When boundary diffusion of the substitutional-Cu/Ni-site-vacancy pair along the Σ3 (112) symmetric tilt boundary with [1-10] tilt axis in CsCl-type NiAl is calculated with DFT (PBEsol) (remark: not checked against measurements; may depend on the cell's width), the segregation energy relative to the same defect in bulk NiAl (negative = favourable) is -0.16 eV.